Computed values

CCSD(T)//ωB97X-D3(BJ) predicts that the gas-phase ion-pair formation e⁻ + Ti(NH2)3(NMe2) → Ti(NH2)2(NMe2)⁺ + NH2⁻ + e⁻ (remark: not checked against measurements) has a thermodynamic threshold (T = 0 K) of 9.15 eV.
harmonic transition-state theory on rev-vdW-DF2 predicts that CH3OH* → CH2OH* + H* on Ru(0001) at a DMPD precoverage of 1.3 nm⁻² (1.59 nm² cell, dmpd: 2,4-dimethylpentadienyl) (remark: this method missed its lab check on clean surfaces' barriers; any barrier to entering the layer is left out) has a log10 of the probability of reaction per impinging gas molecule at 300 °C, provided the layer does not block it of -3.6.
DFT-r2SCAN predicts that Ca interstitial in hydrogenated amorphous silicon (a-Si:H, 10 at.% H) (net charge +2, mean of per-cell minimum-energy sites) (remark: this method missed its lab check; a learned potential made the glass) has a dNN of Ca of 2.34 angstrom.
ωB97M-V//ωB97X-D3(BJ) predicts that the reactant complex of the gas-phase protolysis Hf(N(CH3)2)3Cp + N2H4 → Hf(N(CH3)2)2(NH2NH)Cp + HN(CH3)2 (spin-zero state) (remark: not checked against measurements) has an enthalpy relative to the separated reactants at 298 K of -43.4 kJ mol⁻¹.
DFT-HSE06 predicts that a Si atom (bonded to 1 H at 1.47 Å, 3 O at 1.71 to 1.75 Å and 1 N at 1.89 Å; bonded to the added H; 2.4 Å into the amorphous SiO2 from the interface at the Si face (0001) of 4H-SiC) at interstitial H (charge -1; 2.1 Å into the amorphous SiO2 from the interface at the Si face (0001) of 4H-SiC) in a stack of nitrided SiO2 on the polar faces of 4H-SiC (remark: one small model of the interface) has an IAO-derived net atomic charge q(Si) in the ground state of 1.45 e.
DFT-HSE06 predicts that the divacancy (Vac_Ge–Vac_Ge) in diamond-cubic Ge in Fd-3m (lowest-energy configuration for each charge state) (remark: the spin is unsure) has a ΔEf (q = -3, EF = E_VBM) at a hydrostatic volume change ΔV/V0 = -1.5% of -210 meV, a ΔEf (q = -3, EF = E_VBM) at a hydrostatic volume change ΔV/V0 = +1.5% of 169 meV, a formation energy shift for q = -3 at EF = EV under -2% in-plane biaxial strain on (001), energetically preferred orientation of -858 meV, a formation energy shift for q = -3 at EF = EV under +2% in-plane biaxial strain on (001), energetically preferred orientation of -384 meV, a formation enthalpy change of the defect in charge state -3 with uniaxial loading along [110] to -1% strain, preferred orientation, Fermi energy at the valence-band edge of -374 meV and a formation enthalpy change of the defect in charge state -3 with uniaxial loading along [110] to +1% strain, preferred orientation, Fermi energy at the valence-band edge of -92 meV.
HISS predicts that Bi on Si's site next to interstitial Si in diamond cubic Si in Fd-3m (net spin 0 μB at charge +3 and 1 μB at charge +2) (remark: one charge is never the lowest (negative U); the pair isn't bound at some charges; such values missed their lab check) has a vertical optical emission energy, conduction band to defect, charge +3 before capture of 0.71 eV, a vertical electron photoionization energy of the defect in charge state +2 of 1.34 eV, a vertical photoluminescence energy for hole capture at charge +2 of 0.08 eV and a vertical photoionisation energy for hole release from charge state +3 of 0.70 eV.
HSE06-D3(BJ) predicts that the band of the antisymmetric C-H stretch of CH3 bonded to Si (4 modes per cell) at the reacting site after the step SiMe3(NMe2) → SiMe3* + NMe2* on pristine MgO(100) (supercell cross-section 1.4 nm²) (remark: not checked against measurements; the product may have lower forms) has an IR intensity per cell with the field normal to the surface of 2.6 km/mol.
HISS gives C incorporated on the O sublattice (C_O) in HfO2 in Pca2_1 (oxygen site having 4 hafnium neighbours, mean distance 2.18 Å, excess of spin-up over spin-down worth 1 μB at charge -1 and 0 μB at charge -2) (remark: such values missed their lab check) a vertical optical emission energy, conduction band to defect, charge -1 before capture of 2.00 eV, a vertical electron photoionization energy of the defect in charge state -2 of 4.28 eV, a vertical photoluminescence energy for hole capture at charge -2 of 2.69 eV and a vertical photoionisation energy for hole release from charge state -1 of 4.97 eV.
DFT-PBEsol predicts that the band of the S-H stretch of hydrogen-bonded SH2 bonded to Zn (the higher in wavenumber of 2 such; one mode per cell) at the reacting site before the step S-H* + MoO2Cl2 → S-MoO2Cl* + HCl on zincblende ZnS(110) surface with one H2S adsorbed per surface Zn atom and 1/3 of the molecules dissociated to SH + H (supercell cross-section 1.2 nm²) has a d_avg of the bonds involved in the stretching mode of 1.404 angstrom.
LAK on r2SCAN geometries gives an O atom (bonded to 2 Ga and 2 Zn at 1.90 to 2.11 Å) in Ga-Zn-O in the amorphous phase (Ga:Zn at. ratio 5:1) (quenched sample no. 8, free of defects) (remark: such values missed their lab check; a learned potential made the glass) a ¹⁷O quadrupolar coupling constant C_Q of 2.44 MHz.
LAK on r2SCAN geometries predicts that a Zn atom (neighbours O at 1.98, 2.02 and 2.05 Å; H at 1.63 Å; nearest metal Ga at 2.90 Å; 1.63 Å from the defect) at interstitial H (charge -1; as H on metal; nearest metals Zn at 1.6 Å, Ga at 1.8 Å, In at 3.1 Å, In at 3.3 Å and In at 3.3 Å) in amorphous indium gallium zinc oxide with an atomic ratio of In:Ga:Zn = 3:1:1 (remark: such values missed their lab check; a learned potential made the glass; usually not the lowest form at this charge) has a ⁶⁷Zn quadrupolar coupling constant C_Q of -11.1 MHz and an electric field gradient asymmetry parameter of 0.25.
HSE06-D3//r2SCAN+rVV10 predicts that ClF3 adsorbed on α-cristobalite SiO2(101) with 4.9 F per nm² (coverage 0.61 per nm², intact) (remark: not checked against measurements) has a binding energy to the surface (negative if bound) of -0.24 eV.
LAK on r2SCAN geometries predicts that an O atom (bonded to 3 Ga at 1.84 to 1.96 Å) in Ga2O3 in the amorphous state (quenched sample no. 8, free of defects) (remark: such values missed their lab check; a learned potential made the glass) has a ¹⁷O quadrupolar coupling constant C_Q of 2.76 MHz.
r2SCAN-D4/SMD//B3LYP-D4 predicts that the aqueous oxidation of the Si-Si bond of SiF-Si across the dimer of a nine-atom cage cut from Si(100) and capped with H (a cluster model of silicon) by HO2⁻ (3 further explicit waters, etchant at 1 mol/L, multistep oxidation) (remark: this method missed its lab check) has a ΔG(INT) vs. separated reactants (adduct, 25 °C) of -27.4 kJ mol⁻¹ and a ΔG‡ of TS2 for Si–O formation with Si–Si cleavage, O–O cleavage and H transfer at 25 °C, measured from the separated reactants of -28.2 kJ mol⁻¹.
DD-PBE0 on HSE06 geometries predicts that the Si-Y pair (Si_Hf–Y_Hf) in hafnon (HfSiO4) (charge -2, spin 1/2, about C1 symmetry, nucleus: Y with 8 O at 2.18 to 2.39 Å, part of the defect, 3.2 Å from the atom with the most spin) has an atomic spin population (Voronoi partitioning) of 0.000 electrons.